Calculated properties

F substituting for N in a stack of amorphous HfO2 sandwiched between TiN(001) electrodes, in the electrode's outer plane at interface 1, at a site bonded to 5 Ti, 8.6×10¹³ per cm² by PBEsol (remark: one site in one model; only its sign was checked against measurements) => ΔΦ_B,n (> 0 when the effective work function increases) -0.06 eV